[r²SCAN+rVV10] Tl2MnVI6 [Fm-3m]: hole mass in the heaviest direction = 3.29 mₑ, holes' distance to the next band at their edge = 0.00 eV, electrons' least distance to the next band, among the states near their edge = 0.94 eV, holes' least distance to the next band, among the states near their edge = 0.00 eV